Simulation summary

crystal	space group	system	method	density of states N(E) averaged over approximately E_F ± 0.4 eV [states/eV per atom]
monoclinic Sr3Al11	C2/m, monoclinic	Ga_Al (12-fold site), 1 out of 22	r2SCAN meta-GGA	0.356
Li8NbO6	R-3	-	OFR2	0.406